Calculated properties

formula, symmetry, method, result
La₂PTe, "R3m, rhombohedral", r2SCAN+rVV10, Drude plasma frequency 2.65 eV; Fermi-surface rms average of vF 3.39 ×10⁵ m/s; ρλ 25.9 ×10⁻¹⁶ Ω m²; lowest plasma frequency ωp 1.18 eV; max. plasma freq. 3.14 eV; ρλ product along the best axis 18.8 ×10⁻¹⁶ Ω m²
Hf6In5Sb, Cmmm, DFT (r2SCAN), Drude plasma frequency 4.46 eV; Fermi-surface rms average of vF 5.62 ×10⁵ m/s; ρλ 14.8 ×10⁻¹⁶ Ω m²; lowest plasma frequency ωp 3.26 eV; max. plasma freq. 4.98 eV; ρλ product along the best axis 11.9 ×10⁻¹⁶ Ω m²
K2LiTlSb2, Ibam, r2SCAN+rVV10, Drude plasma frequency 0.47 eV; Fermi-surface rms average of vF 1.91 ×10⁵ m/s; ρλ 466 ×10⁻¹⁶ Ω m²; lowest plasma frequency ωp 0.21 eV; max. plasma freq. 0.60 eV; ρλ product along the best axis 309 ×10⁻¹⁶ Ω m²
ScRh4Sn2, R-3m, DFT (r2SCAN), Drude plasma frequency 3.41 eV; Fermi-surface rms average of vF 5.35 ×10⁵ m/s; ρλ 24.4 ×10⁻¹⁶ Ω m²; lowest plasma frequency ωp 2.86 eV; max. plasma freq. 3.66 eV; ρλ product along the best axis 21.8 ×10⁻¹⁶ Ω m²
LaSc₂Fe₉, "R3̄m, rhombohedral", DFT (r2SCAN), Drude plasma frequency 3.20 eV; Fermi-surface rms average of vF 3.09 ×10⁵ m/s; ρλ 17.1 ×10⁻¹⁶ Ω m²; lowest plasma frequency ωp 2.68 eV; max. plasma freq. 3.43 eV; ρλ product along the best axis 13.9 ×10⁻¹⁶ Ω m²
FeRhPdCu, "F4̄3m, cubic", DFT (r2SCAN), Drude plasma frequency 5.04 eV; Fermi-surface rms average of vF 6.68 ×10⁵ m/s; ρλ 14.5 ×10⁻¹⁶ Ω m²; current spin polarisation P 55 %
CaLaCuFeO₆, "Pc, monoclinic", r2SCAN+U, Drude plasma frequency 2.61 eV; Fermi-surface rms average of vF 4.42 ×10⁵ m/s; ρλ 32.4 ×10⁻¹⁶ Ω m²; lowest plasma frequency ωp 2.58 eV; max. plasma freq. 2.65 eV; ρλ product along the best axis 31.6 ×10⁻¹⁶ Ω m²
LiAu3, Pm-3m, DFT (r2SCAN), Drude plasma frequency 6.65 eV; Fermi-surface rms average of vF 9.46 ×10⁵ m/s; ρλ 12.0 ×10⁻¹⁶ Ω m²
Sr₃Pa₂ZrN₆, "C2/m, monoclinic", DFT (r2SCAN), Drude plasma frequency 2.65 eV; Fermi-surface rms average of vF 2.77 ×10⁵ m/s; ρλ 21.8 ×10⁻¹⁶ Ω m²; lowest plasma frequency ωp 2.23 eV; max. plasma freq. 3.26 eV; ρλ product along the best axis 16.0 ×10⁻¹⁶ Ω m²
LiSrHg₂F₈, "P1̄, triclinic", DFT (r2SCAN), Drude plasma frequency 0.77 eV; Fermi-surface rms average of vF 0.83 ×10⁵ m/s; ρλ 74.2 ×10⁻¹⁶ Ω m²; lowest plasma frequency ωp 0.38 eV; max. plasma freq. 1.09 eV; ρλ product along the best axis 40.1 ×10⁻¹⁶ Ω m²
LaRhSn, "Pnma, orthorhombic", DFT (r2SCAN), Drude plasma frequency 2.63 eV; Fermi-surface rms average of vF 4.81 ×10⁵ m/s; ρλ 36.1 ×10⁻¹⁶ Ω m²; lowest plasma frequency ωp 2.30 eV; max. plasma freq. 3.14 eV; ρλ product along the best axis 27.5 ×10⁻¹⁶ Ω m²
SrSc₂Ni₉, "R3̄m, rhombohedral", DFT (r2SCAN), Drude plasma frequency 2.96 eV; Fermi-surface rms average of vF 2.46 ×10⁵ m/s; ρλ 15.3 ×10⁻¹⁶ Ω m²; lowest plasma frequency ωp 2.40 eV; max. plasma freq. 3.20 eV; ρλ product along the best axis 13.6 ×10⁻¹⁶ Ω m²